Crystal; Case; Method; Remark; Result
cubic diamond (C); substitutional Tc atom, charge +1, spin 1, about Td symmetry, nucleus: C with 4 C at 1.53 to 1.55 Å, 4.39 Å from the atom with the most spin, mean of 12 alike; PBEsol on HSE06 geometries; -; "isotropic ¹³C hyperfine coupling a 0.33 MHz; axial ¹³C hyperfine coupling b (A∥ = a + 2b) 0.22 MHz; net spin on the atom (in its Voronoi cell) 0.000 electrons"
4H-CSi; C on the Si site neighboring Si on the C site, 4H polytype, charge +1, spin 1/2, on the hexagonal site of C and the quasi-cubic site of Si, about Cs symmetry, nucleus: C with 1 C at 1.65 Å and 3 Si at 1.90 to 1.96 Å, 2.71 Å from the atom with the most spin, mean of 2 alike; r2SCAN on HSE06 geometries; in a test radical the isotropic part was over 25% off the all-electron value; "isotropic ¹³C hyperfine coupling a 5.50 MHz; axial ¹³C hyperfine coupling b (A∥ = a + 2b) 1.45 MHz"